* gaseous V(OH)(OEt)3, name: triethoxo(hydroxo)vanadium: ωB97M-V//ωB97X-D3(BJ) V 3d character of the vertically ionized orbital 77 %, O 2p character of the vertically ionized orbital 13 %, contribution from outside the free atoms' occupied shells to the orbital emptied by vertical ionisation 5 %, root-mean-square (RMS) radius of the orbital from which the electron is removed in vertical ionization 1.2 Å